formula  space group  case  method  remark  result
tetragonal ScSe4  P4/mcc  -  HSE12s  -  density of states within about 0.2 eV of the Fermi level 0.234 states/eV per atom
orthorhombic Cu2Fe3Rh2Ir  Fmmm  -  r2SCAN meta-GGA  -  density of states within about 0.2 eV of the Fermi level 0.567 states/eV per atom; spin polarisation near the Fermi level -8.33 %; largest spin moment on one atom 3.136 μB
orthorhombic NiCoRhV  Pmmm  at the lattice parameters of VRhCoPt  DFT-LDA  -  density of states within about 0.2 eV of the Fermi level 0.780 states/eV per atom; mean Fermi velocity 2.393 10⁵ m/s; spin polarisation near the Fermi level -48.76 %; largest spin moment on one atom 0.832 μB
AsTe  Fm-3m  +1% uniaxial strain along [001]  OFR2  -  density of states within about 0.2 eV of the Fermi level 0.504 states/eV per atom; mean Fermi velocity 15.13 10⁵ m/s; energy relative to the unstrained cell 0.962 meV/atom; uniaxial stress, positive in tension 1.374 GPa
YSc2As3  I4/mmm  -  DFT (PBEsol)  -  density of states within about 0.2 eV of the Fermi level 0.131 states/eV per atom
rhombohedral AlAu6  R-3  at p = 5 GPa  PBEsol+SOC  -  density of states within about 0.2 eV of the Fermi level 0.323 states/eV per atom
orthorhombic Zn4CoMn  Immm  at the lattice parameters of MnRuZn4  r2SCAN meta-GGA  -  density of states within about 0.2 eV of the Fermi level 0.348 states/eV per atom; spin polarisation near the Fermi level -36.60 %; largest spin moment on one atom 3.906 μB
hexagonal AlCo5  P-62m  under biaxial strain of +2% in the (0001) plane  DFT-LDA  -  density of states within about 0.2 eV of the Fermi level 1.259 states/eV per atom; spin polarisation near the Fermi level -58.50 %; largest spin moment on one atom 1.357 μB; energy relative to the unstrained cell 11.23 meV/atom; mean in-plane stress, positive in tension 8.757 GPa
trigonal Cd2V3HfC2  P3m1  -  r2SCAN meta-GGA  doubtful: the average over energy may be far from the value at the Fermi level itself, and can even change the other way  density of states within about 0.2 eV of the Fermi level 0.604 states/eV per atom
orthorhombic Hf2BAs  Cmcm  -  r2SCAN meta-GGA  -  density of states within about 0.2 eV of the Fermi level 0.323 states/eV per atom
trigonal CoRh5  P-3m1  under biaxial strain of +1% in the (0001) plane  vdW-DF-cx  -  density of states within about 0.2 eV of the Fermi level 1.321 states/eV per atom; spin polarisation near the Fermi level -6.96 %; largest spin moment on one atom 1.637 μB
orthorhombic Co5RhMo2  Amm2  -  r2SCAN meta-GGA  -  density of states within about 0.2 eV of the Fermi level 0.593 states/eV per atom; spin polarisation near the Fermi level 18.47 %; largest spin moment on one atom 1.054 μB
V2PdNi3  P4/mmm  -  r2SCAN meta-GGA  -  density of states within about 0.2 eV of the Fermi level 1.040 states/eV per atom; shear modulus (Hill average) 71.21 GPa; Young's modulus (Hill average) 192.6 GPa; elastic constant C11 363.8 GPa; elastic constant C12 118.5 GPa; elastic constant C13 170.3 GPa
orthorhombic Cd4Au3  Immm  -  r2SCAN meta-GGA  -  density of states within about 0.2 eV of the Fermi level 0.265 states/eV per atom
rock-salt YSb  Fm-3m  -  r2SCAN meta-GGA  -  density of states within about 0.2 eV of the Fermi level 0.111 states/eV per atom
rhombohedral Sn4AuPt2  R-3m  under biaxial strain of +3% in the (0001) plane  TPSS  -  density of states within about 0.2 eV of the Fermi level 0.347 states/eV per atom
tetragonal CuAg4CoW2  P4/mmm  -  DFT (PBEsol)  -  density of states within about 0.2 eV of the Fermi level 1.158 states/eV per atom
rhombohedral Ga2Hf5C3  R-3m  under biaxial strain of -1.6% in the (10-10) plane  r2SCAN meta-GGA  -  density of states within about 0.2 eV of the Fermi level 0.238 states/eV per atom; energy relative to the unstrained cell 9.331 meV/atom; mean in-plane stress, positive in tension -6.105 GPa
Ge4SiC5  Cm  +1% uniaxial strain along [010]  revTPSS  doubtful  density of states within about 0.2 eV of the Fermi level 0.105 states/eV per atom
tetragonal F  I4/mmm  -  DFT-LDA  -  density of states within about 0.2 eV of the Fermi level 0.502 states/eV per atom; mean Fermi velocity 7.284 10⁵ m/s
trigonal TiHf2SSe5  P3m1  under biaxial strain of +1.5% in the (0001) plane  rev-vdW-DF2  -  density of states within about 0.2 eV of the Fermi level 0.132 states/eV per atom; energy relative to the unstrained cell 4.084 meV/atom; mean in-plane stress, positive in tension 1.916 GPa
Pd2Pt6In  Imm2  +0.75% biaxial strain in the (100) plane  HSE06 hybrid DFT  -  density of states within about 0.2 eV of the Fermi level 0.724 states/eV per atom; energy relative to the unstrained cell 0.602 meV/atom; mean in-plane stress, positive in tension 0.762 GPa
CuCo3Al2  P4/mmm  -  DFT-LDA  -  density of states within about 0.2 eV of the Fermi level 0.975 states/eV per atom; spin polarisation near the Fermi level -45.75 %; largest spin moment on one atom 0.396 μB; magnetocrystalline anisotropy (positive for an easy axis) -0.015 meV/atom; magnetocrystalline anisotropy per volume (positive for an easy axis) -0.228 MJ/m³; orbital moment of the most magnetic element 0.016 μB
cubic CoMn2Si  F-43m  at the lattice parameters of Mn2CoZn  DFT (PBEsol)  doubtful  density of states within about 0.2 eV of the Fermi level 0.804 states/eV per atom; mean Fermi velocity 1.303 10⁵ m/s; spin polarisation near the Fermi level 96.99 %; largest spin moment on one atom 2.787 μB